PBE0@PBE predicts that a two-dimensional crystal of ordered In0.5Ga0.5Se (P3m1, no. 156) (1 layer) has a computed minimum direct band gap of 3.123 eV.
DFT (PBEsol) predicts that a Pb-for-Ga substitution in GaAlNP (P3m1, no. 156) (1 in 9) has an energy of substitution of 1.24 eV.
hybrid DFT (HSE06) gives the (010) surface of In2AlPAs2 (Cm, no. 8) (8.3 Å film) a computed energy band gap of 1.94 eV.
DFT (PBEsol) gives a neutral In-site vacancy (site 2 of 5) in Pt3In5Al (P3m1, no. 156) (36-atom cell) (remark: doubtful: the result may have an error that comes from the set-up or the analysis) an average outward displacement of the defect's nearest neighbors of -0.049 Å.
AM05 gives Mg6As2PBr3 (R32, no. 155) a ΔE_mix vs. P-6m2 Mg2PBr and P-6m2 Mg2AsBr of -0.972 meV per atom.
PET-OMat-S (machine-learned potential) predicts that a two-dimensional crystal of InAlSe2Te (Cm, no. 8) (1 layer) (remark: doubtful: it includes the strain energy of another functional's geometry) has a formation energy of -0.49 eV atom⁻¹.
DFT-LDA predicts that Hf substituting for Ta (site 2 of 2) in Ta3Nb2C5 (C2/m) (16.7% Hf) has a DOS near EF (about ±0.4 eV) of 0.335 states/eV per atom.
DFT (PBEsol) gives a slab cut parallel to the (110) plane of CoNiAl2 (about 10 Å thick) a net magnetic moment μ of 0.04 μ_B/atom.
PBE+D3(BJ) predicts that ScSbSe2Te (R3m) has a hole effective mass (harmonic mean over directions) of 0.560 mₑ.
RPBE gives the (110) surface of TiSiO4 (I41md, no. 109) (4.4 Å film) a valence band maximum below the vacuum level of 7.91 eV.
DFT (PBEsol) gives the (010) surface of YNiC2 (Amm2, no. 38) (9.0 Å film) a DOS near EF (about ±0.2 eV) of 0.408 states/eV per atom.
DFT (PBE) predicts that the (110) surface of AgPb (Pm-3m) (10.4 Å film) has a work function Φ of 4.00 eV.